Lu3SbSe2 [P-3m1] by r2SCAN+rVV10 => net spin moment 0.00 μ_B/atom
Pd$_{2}$Si (palladium silicide) [No. 189] by GGA-PBEsol => net spin moment 0.00 μ_B/atom
SrLa$_{2}$SnO$_{6}$ [No. 148] by HSE => net spin moment 0.00 μ_B/atom
TaV$_{2}$C$_{2}$ [No. 166] by r²SCAN => net spin moment 0.00 μ_B/atom
MgZn$_{2}$BeO$_{4}$ [No. 121] by HSE => net spin moment 0.00 μ_B/atom
Cu8Sn3AsS12 [P1] by B3LYP => net spin moment 0.00 μ_B/atom
CuVP2Se6 [P1] by r2SCAN+rVV10 (remark: the magnetic order is undecided) => net spin moment 0.20 μ_B/atom
BaY2Se3 [P-3m1] by r2SCAN+rVV10 => net spin moment 0.00 μ_B/atom